Simulation summary

4H-CSi, N_{C}–C_{Si} pair, 4H polytype, C(h) and Si(k) sites, q = 0, S = 1/2, symmetry ~Cs; HSE; net spin on all the C atoms: 0.74 electrons; net spin on all the N atoms: 0.02 electrons; net spin on all the Si atoms: 0.24 electrons
ferroelectric orthorhombic HfO₂, Sc_{Hf}–C_{O} pair, net charge 0, electron spin 1/2, host O site with 3 bonds to Hf averaging 2.10 Å, symmetry close to C1; HSE (remark: this charge is never the stable one; the electron may be partly the host's own); net spin on all the C atoms: 0.62 electrons; net spin on all the Hf atoms: 0.13 electrons; net spin on all the O atoms: 0.23 electrons; net spin on all the Sc atoms: 0.02 electrons
beta-N₄Si₃, Ti_{Si}–C_{Si} pair, defect charge +1, electron spin 1/2, point symmetry ~C1; r2SCAN on HSE06 geometries; net spin on all the C atoms: 0.00 electrons; net spin on all the N atoms: 0.99 electrons; net spin on all the Si atoms: 0.01 electrons; net spin on all the Ti atoms: 0.00 electrons
C (Fd-3m), Os on C's site, charge +1, spin 1/2, about D2d symmetry; DD-PBE0 on HSE06 geometries; net spin on all the C atoms: 0.29 electrons; net spin on all the Os atoms: 0.71 electrons
α-quartz O₂Si, Zr_{Si}–C_{Si} pair, defect charge -1, electron spin 1/2, point symmetry ~C1; DD-PBE0 on HSE06 geometries (remark: a lower, rearranged state exists); net spin on all the C atoms: 0.67 electrons; net spin on all the O atoms: 0.30 electrons; net spin on all the Si atoms: 0.00 electrons; net spin on all the Zr atoms: 0.03 electrons